Computed values

| Formula | Case | Functional | Remark | Result |
|---|---|---|---|---|
| (2×1)-reconstructed Si(100) surface with each dimer atom capped by a single H | etch step (*Si)2(*SiH)SnF + HF(g) + H2O(g) → (*Si)2SnF2 + *SiH2 + H2O(g) (HF breaking the Sn-Si dimer bond, with H2O as the proton's relay; Sn in place of the reacting Si atom), in-plane cell area of 1.18 nm² | HSE06-D3(BJ)//r²SCAN+rVV10 with a ωB97M-V cluster correction | not checked against measurements | total adsorption energy of the two co-adsorbed reactants (negative for exothermic adsorption) -0.98 eV; ΔE (separated reactants → separated products) -0.52 eV; adsorbed product complex energy with respect to the isolated reactants -0.91 eV; E_des of the gaseous product 0.39 eV |
| a-SiO2 with a free-OH surface coverage of 1.4 groups/nm² | etch step (*O)SiF3 + HF(g) + H2O(g) → *OH + H2O(g) + SiF4(g) (HF breaking the last Si-O back bond, with H2O as the proton's relay; once the site has reacted with 2 HF), at the silicon atom originally bound to fluorine at 1.56, 1.57 and 1.58 Å and to oxygen at 1.59 Å, with the 1.59 Å bond being cleaved, 1.45 nm² slab model | rev-vdW-DF2//r²SCAN+rVV10 | not checked against measurements; a lower adsorbed state, with the proton already passed, may exist; one patch of a glass that a learned potential made; one site of one small amorphous model; the surface is metastable, as it has a lower form | total adsorption energy of the two co-adsorbed reactants (negative for exothermic adsorption) -1.54 eV |
| hydrogen-terminated germanium (111) with one Ge-H bond per top-layer atom | etch step (*Ge)3GeH + HF(g) + H2O(g) → (*Ge)3GeF + H2(g) + H2O(g) (HF replacing H, with H2O as the proton's relay), in-plane cell area of 1.25 nm² | rev-vdW-DF2//r²SCAN+rVV10 | not checked against measurements | total adsorption energy of the two co-adsorbed reactants (negative for exothermic adsorption) -0.64 eV; ΔE (separated reactants → separated products) -0.42 eV; adsorbed product complex energy with respect to the isolated reactants -0.77 eV; energy cost of releasing both volatile products from the surface into the gas phase 0.35 eV |
| Si0.5Ge0.5(100)-(2×1), with one H on each dimer atom | etch step (*Ge)2(*SiH)GeH + HF(g) + H2O(g) → (*Ge)2(*SiH)GeF + H2(g) + H2O(g) (HF replacing H, with H2O as the proton's relay), cell area 1.22 nm² | ωB97M-V//r²SCAN+rVV10 | not checked against measurements; one random arrangement of the alloy | total adsorption energy of both molecules before reaction, negative if bound -0.74 eV; ΔE_rxn (separated reactants → separated products) -0.27 eV; final-state energy before desorption, relative to the separated reactants -0.81 eV; total desorption energy of both volatile products 0.54 eV |
| β-Si3N4(0001), surface coverage 6.0 NH2 nm⁻² and 6.0 NH nm⁻² | reaction N-MoCl4* + NH3 + NH3 → N-MoCl3(NH2)* + NH3·HCl (co-reactant's ligand exchange; following N-H* + MoCl5 → N-MoCl4* + HCl; the grafted Mo is bonded to one N of the surface; one surface proton has also moved), surface supercell of 1.50 nm² | ωB97M-V//r²SCAN+rVV10 | not checked against measurements | E_coads of both molecules before reaction, negative = bound -1.36 eV; product-complex energy relative to the separated reactants (products adsorbed, not yet desorbed) -0.63 eV |
| 4H-SiC(0001) with all surface Si atoms passivated by one OH each | etch step (*C)3Si(OH) + HF(g) + H2O(g) → (*C)3SiF + H2O(g) + H2O(g) (HF replacing OH, with H2O as the proton's relay), in-plane cell area of 0.98 nm² | HSE06-D3(BJ)//r²SCAN+rVV10 | not checked against measurements; on the hexagonally stacked one of this polytype's two terraces | total adsorption energy of the two co-adsorbed reactants (negative for exothermic adsorption) -0.95 eV; ΔE (separated reactants → separated products) -0.10 eV; adsorbed product complex energy with respect to the isolated reactants -1.12 eV; energy cost of releasing both volatile products from the surface into the gas phase 1.02 eV |
| chlorinated α-Al2O3(0001) (terminal Cl: 5.1 nm⁻², bridging OH: 5.1 nm⁻²) | etch step *AlCl + *O + HF(g) + H2O(g) → *AlCl-F + *O-H + H2O(g) (HF splitting its H-F bond over AlCl and O, with H2O as the proton's relay), in-plane cell area of 1.37 nm² | HSE06-D3(BJ)//r²SCAN+rVV10 | not checked against measurements | total adsorption energy of the two co-adsorbed reactants (negative for exothermic adsorption) -1.20 eV; ΔE (separated reactants → separated products) -0.44 eV; adsorbed product complex energy with respect to the isolated reactants -1.45 eV; E_des of the gaseous product 1.01 eV |